{"formula": "MoFe3Al6Si2", "sg": "C222", "case": "(011) facet", "xc": "r2SCAN", "surface energy [J/m2]": 1.84}
{"formula": "Al3SbTe3", "sg": "R3m", "case": "(02-21) facet", "xc": "r2SCAN", "remark": "may be polar", "surface energy [J/m2]": 0.42}
{"formula": "Hf3Zn2", "sg": "I4/mmm", "case": "(110) facet", "xc": "r2SCAN", "surface energy [J/m2]": 2.01}
{"formula": "Sr2Bi2NiMnGe2O12", "sg": "Cc", "case": "(11-1) surface", "xc": "r2SCAN", "surface energy [J/m2]": 1.12}
{"formula": "SrYCuFeO5", "sg": "P4/nmm", "case": "(111) facet", "xc": "r2SCAN+U", "surface energy [J/m2]": 1.06}
{"formula": "LiAsN2", "sg": "I-42d", "case": "(111) facet", "xc": "r2SCAN", "remark": "may be polar", "surface energy [J/m2]": 1.62}
{"formula": "Cu3Zn2Ga3S8", "sg": "P-4", "case": "(102) facet", "xc": "r2SCAN", "surface energy [J/m2]": 0.62}
{"formula": "Al2VO4", "sg": "Imma", "case": "(121) surface", "xc": "r2SCAN", "remark": "may be polar", "surface energy [J/m2]": 1.67}
{"formula": "Fe2CoNi", "sg": "Fm-3m", "case": "(111) facet", "xc": "r2SCAN", "surface energy [J/m2]": 2.47}
{"formula": "Cs5AgS2", "sg": "P2_1/c", "case": "(010) facet", "xc": "r2SCAN", "surface energy [J/m2]": 0.16}
{"formula": "GeO2", "sg": "I41/amd", "case": "(213) surface", "xc": "r2SCAN", "surface energy [J/m2]": 1.14}
{"formula": "As4Te4", "sg": "P2_1/c", "case": "(30-1) facet", "xc": "r2SCAN+rVV10", "surface energy [J/m2]": 0.26}